Calculated properties

With DFT-PBEsol, we obtain for NiPt$_5$Fe$_2$ (I4/mmm, tetragonal) a mixing enthalpy with respect to Pm-3m Ni$_3$Fe and Pm-3m Pt$_3$Fe of -11.15 meV per atom, a Poisson's ratio from the Hill-averaged bulk and shear moduli of 0.317, a longitudinal wave velocity of the polycrystalline aggregate of 4.737 km s⁻¹, a transverse sound velocity v$_t$ of the polycrystalline aggregate of 2.453 km s⁻¹ and an elastic-constant Debye temperature T$_D$ of 340.6 K.